Computed values

In₄Sc₂O₉ (P3̄c1), (011̄2) face / the study of adsorption in HSE06+D4 (starting from r2SCAN's structures) / HSE06+D4 adsorption energy of fluorine: 1.117 eV
orthorhombic perovskite lanthanum scandate, (010) face / the study of adsorption in HSE06+D4 (starting from r2SCAN's structures) / HSE06+D4 adsorption energy of fluorine: -0.118 eV
Zr₃Ca₂O₈ (C2/m), (100) face / the study of adsorption in HSE06+D4 (starting from r2SCAN's structures) / HSE06+D4 adsorption energy of fluorine: 1.93 eV
Y2HfO5 (Cmcm), (110) surface / the study of adsorption in HSE06+D4 (starting from r2SCAN's structures) / HSE06+D4 adsorption energy of fluorine: 1.045 eV
Ca₃SrO₄ (Pm3̄m), (110) face / the study of adsorption in HSE06+D4 (starting from r2SCAN's structures) / HSE06+D4 adsorption energy of fluorine: 0.201 eV
magnesium zirconate (R3̄), (0001) face / the study of adsorption in HSE06+D4 (starting from r2SCAN's structures) / HSE06+D4 adsorption energy of fluorine: 1.943 eV
SrY2O4 (Pnma), (100) surface / the study of adsorption in HSE06+D4 (starting from r2SCAN's structures) / HSE06+D4 adsorption energy of fluorine: 0.138 eV
Zr₂CaBaO₆ (Imm2), (100) face / the study of adsorption in HSE06+D4 (starting from r2SCAN's structures) / HSE06+D4 adsorption energy of fluorine: 0.368 eV
YScO₄ (Cm), (010) face / the study of adsorption in HSE06+D4 (starting from r2SCAN's structures) / HSE06+D4 adsorption energy of fluorine: -0.165 eV
Ba2MgO3 (C2/c), (10-1) surface / the study of adsorption in HSE06+D4 (starting from r2SCAN's structures) / HSE06+D4 adsorption energy of fluorine: 0.061 eV
BeZnO₂ (I4̄2d), (110) face / the study of adsorption in HSE06+D4 (starting from r2SCAN's structures) / HSE06+D4 adsorption energy of fluorine: 1.475 eV
CaFe2O4-type La₂BaO₄, (010) face / the study of adsorption in HSE06+D4 (starting from r2SCAN's structures) / HSE06+D4 adsorption energy of fluorine: -0.33 eV
monocalcium aluminate (P2₁/m), (101) face / the study of adsorption in HSE06+D4 (starting from r2SCAN's structures) / HSE06+D4 adsorption energy of fluorine: 1.195 eV